| Crystal | Case | Theory | Remark | Quadrupole coupling C_Q of ⁶⁷Zn [MHz] |
|---|---|---|---|---|
| amorphous InGaZnO4 | Zn atom (bonded to 4 O; 3.72 Å from the defect) at interstitial H (charge -1; as a hydroxyl; nearest metals Zn at 2.4 Å, Ga at 2.5 Å, Ga at 2.5 Å, In at 2.7 Å and Zn at 3.2 Å) | HSE06 on r2SCAN geometries | such values missed their lab check; a learned potential made the glass; metals trap two of the electrons, and in HSE06 such forms are almost never as stable as charge +1; includes a lasting rearrangement of the glass | 16.7 |